## H-free amorphous silicon oxycarbide with 9 at.% C (Si42C10O64 model), one He atom, at one supercell's bottleneck, ringed by 7 Si and 7 O atoms and centred 2.3 Å from the nearest atom of the empty host, with a closest He–O contact of 2.38 Å
r2SCAN on r2SCAN+rVV10 geometries results
remark: not checked against measurements; the glass is a bond-switching model
permeation barrier (highest point on the lowest-barrier path through the glass, relative to the free gas): 0.19 eV
migration barrier from the lowest-energy site to the highest saddle point on the most favorable path through the glass: 0.19 eV

## SiO2 glass of ordinary density modelled by the bond-switching method, one He atom, at one supercell's bottleneck, ringed by 7 Si and 7 O atoms and centred 2.44 Å from the nearest atom of the empty host, with a closest He–O contact of 2.47 Å
PBE0-D3(BJ) on r2SCAN+rVV10 geometries results
remark: the same calculation in r2SCAN+rVV10 missed its lab check on average over such films; the glass is a bond-switching model
permeation barrier (highest point on the lowest-barrier path through the glass, relative to the free gas): 0.08 eV
migration barrier from the lowest-energy site to the highest saddle point on the most favorable path through the glass: 0.14 eV

## amorphous organosilicate dielectric (SiCOH) averaging 0.67 methyl groups per silicon atom (simulated as Si27C18O45H54), one HF molecule, bottleneck geometry for a single cell: centre to nearest atom of the empty glass 2.43 Å, shortest guest–glass separation H···H 2.20 Å
r2SCAN on r2SCAN+rVV10 geometries results
remark: not checked against measurements; the glass is a bond-switching model; a lower path may be missing
permeation barrier (highest point on the lowest-barrier path through the glass, relative to the free gas): -0.12 eV
migration barrier from the lowest-energy site to the highest saddle point on the most favorable path through the glass: 0.35 eV

## organosilicate glass (SiCOH) with CH3/Si = 1/3 (Si30C10O55H30 model), one Kr atom, bottleneck site of one supercell, within a ring formed by 11 Si and 11 O atoms, centred 1.21 Å from the closest atom of the undistorted network, shortest contact Kr···H = 2.64 Å
rev-vdW-DF2 on r2SCAN+rVV10 geometries results
remark: not checked against measurements; the glass is a bond-switching model
permeation barrier (highest point on the lowest-barrier path through the glass, relative to the free gas): 0.93 eV
migration barrier from the lowest-energy site to the highest saddle point on the most favorable path through the glass: 1.17 eV